Ru(0001) with 1 ML of H in fcc sites, I atom (in I3Si; bonded to Si; one of 3 alike) of reacted SiI4 (split into I3Si (on Ru) and I (on Ru)), θ = 0.99 nm⁻²; RPBE ΔSCF on r2SCAN+rVV10 geometries (remark: not checked against measurements; other products may be lower); core-level I 3d5/2 binding-energy shift (relative to I bonded to Si in gaseous SiI4, after adding the adsorbate-free surface's work function) -2.33 eV
adsorbate-free Ge(100) with buckled Ge-Ge dimers in a p(2×2) arrangement, I atom (in H2ISi; bonded to Si, and to Ge of the surface) of reacted SiH2I2 (split into H2ISi (on Ge) and I (on Ge)), θ = 0.78 nm⁻²; PBEsol ΔSCF on r2SCAN+rVV10 geometries (remark: not checked against measurements; other products may be lower); core-level I 3d5/2 binding-energy shift (relative to I bonded to Si in gaseous SiH2I2) -1.41 eV
pristine NiSi(010) in the Pnma setting with b as the smallest lattice parameter, I atom (in I2Si; bonded to Si, and to Ni of the surface; one of 2 alike) of reacted SiI4 (split into I2Si (on Ni and Si) and 2 × I (on Ni and Si)), θ = 0.89 nm⁻²; PBEsol ΔSCF on r2SCAN+rVV10 geometries (remark: not checked against measurements; the thin slab distorts; the surface is metastable, as it has a lower form; other products may be lower); core-level I 3d5/2 binding-energy shift (relative to I bonded to Si in gaseous SiI4, after adding the adsorbate-free surface's work function) -2.10 eV
pristine NiAl (110) facet, I atom (in I3Ti; bonded to Ti; one of 2 alike) of reacted TiI4 (split into I3Ti (on Ni) and I (on Al and Ni)), θ = 1.08 nm⁻²; r2SCAN ΔSCF on r2SCAN+rVV10 geometries (remark: not checked against measurements; other products may be lower); core-level I 3d5/2 binding-energy shift (relative to I bonded to Ti in gaseous titanium tetraiodide, after adding the adsorbate-free surface's work function) -1.76 eV; initial-state part of the I 3d5/2 shift (relative to I bonded to Ti in gaseous titanium tetraiodide, after adding the adsorbate-free surface's work function) 0.23 eV; final-state (screening) part of the I 3d5/2 shift (relative to I bonded to Ti in gaseous titanium tetraiodide, after adding the adsorbate-free surface's work function) -1.99 eV